Calculated properties

Crystal	Case	Theory	Remark	Polycrystalline bulk modulus in the Hill approximation [GPa]	Hill average of the shear modulus, μH [GPa]
polar orthorhombic (Pca21) Hf₀.₅Zr₀.₅O₂ with Al on 12.5% of the cation sites and F on 6.25% of the anion sites	unstressed, disorder represented by a single Hf₁₄Zr₁₄Al₄O₆₀F₄ quasirandom cell	DFT (LDA)	not checked against measurements; a more distorted form of the stress-free polar phase is lower; uncertain, as one strain is very soft	200	91
Hf₀.₅Zr₀.₅O₂ (polar orthorhombic, No. 29) doped with Sc and Ta on 12.5% and 12.5% of the cation sites respectively	unstressed, disorder represented by a single Hf₁₂Zr₁₂Sc₄Ta₄O₆₄ quasirandom cell	DFT-PBEsol	not checked against measurements	204	106
monoclinic (P21/c) HfO2 with La on 3.12% of the cation sites, Al on 3.12% of the cation sites and compensating vacancies on 1.56% of the O sites	stress-free, one quasi-random Hf30LaAlO63 cell	r2SCAN+rVV10	not checked against measurements	191	96
polar orthorhombic (Pca21) Hf0.5Zr0.5O2 with Bi on 12.5% of the cation sites and compensating vacancies on 3.12% of the O sites	stress-free, one quasi-random Hf14Zr14Bi4O62 cell	DFT-HSE06	not checked against measurements	163	81
Pca2₁ ZrO₂ with 6.25% Er on cation sites, compensated by vacancies on 1.56% of O sites	unstressed, disorder represented by a single Zr₃₀Er₂O₆₃ quasirandom cell	DFT (LDA)	not checked against measurements	221	100
P42/nmc tetragonal ZrO₂ containing 3.12% gallium and 3.12% niobium on the metal sites	unstressed, disorder represented by a single Zr₃₀GaNbO₆₄ quasirandom cell	r2SCAN+rVV10	not checked against measurements	191	67
polar orthorhombic (Pca21) ZrO2 with Be on 6.25% of the cation sites and compensating vacancies on 3.12% of the O sites	stress-free, one quasi-random Zr30Be2O62 cell	DFT-r2SCAN	not checked against measurements	186	91
monoclinic Hf₀.₅Zr₀.₅O₂, space group P21/c, with Al on 12.5% and Nb on 12.5% of cation sites	unstressed, disorder represented by a single Hf₁₂Zr₁₂Al₄Nb₄O₆₄ quasirandom cell	r2SCAN+rVV10	not checked against measurements	200	87
polar orthorhombic (Pca21) Hf0.5Zr0.5O2 with La on 6.25% of the cation sites, Sc on 6.25% of the cation sites and compensating vacancies on 3.12% of the O sites	stress-free, one quasi-random Hf14Zr14La2Sc2O62 cell	DFT-PBEsol	not checked against measurements; the polar phase is strongly distorted	198	82
HfO₂ (polar orthorhombic, No. 29) doped with Y and Ta on 12.5% and 12.5% of the cation sites respectively	unstressed, disorder represented by a single Hf₂₄Y₄Ta₄O₆₄ quasirandom cell	DFT-PBEsol	not checked against measurements	207	105
O-deficient, Ca-doped monoclinic HfO₂ (P21/c), 9.38% of cation sites holding Ca and 4.69% of O sites empty for charge neutrality	unstressed, disorder represented by a single Hf₂₉Ca₃O₆₁ quasirandom cell	r2SCAN+rVV10	not checked against measurements	178	89
Hf₀.₅Zr₀.₅O₂:Te (6.25 cat%) in the monoclinic P21/c phase	unstressed, disorder represented by a single Hf₁₅Zr₁₅Te₂O₆₄ quasirandom cell	r2SCAN+rVV10	not checked against measurements	193	93
polar orthorhombic (Pca21) ZrO₂ with Ta on 3.12% of the cation sites and N on 1.56% of the anion sites	unstressed, disorder represented by a single Zr₃₁TaO₆₃N quasirandom cell	r2SCAN+rVV10	not checked against measurements	212	110
tetragonal (P42/nmc) HfO2 with Sc on 3.12% of the cation sites and H on 1.56% of the anion sites	stress-free, one quasi-random Hf31ScO63H cell	r2SCAN+rVV10	not checked against measurements	202	69
Al-doped tetragonal HfO₂ (P42/nmc, 12.5% cation substitution, 3.12% of O sites vacant for charge compensation) with dopants sequentially filling adjacent cation planes perpendicular to the b axis of the polar phase	Hf₂₈Al₄O₆₂ cell at its equilibrium lattice parameters	r2SCAN+rVV10	not checked against measurements; the tetragonal cell is distorted, and is tetragonal only on average	220	62
Pca2₁ Hf₀.₅Zr₀.₅O₂ with 6.25% Zn on cation sites, compensated by vacancies on 3.12% of O sites	unstressed, disorder represented by a single Hf₁₅Zr₁₅Zn₂O₆₂ quasirandom cell	DFT-r2SCAN	not checked against measurements	201	95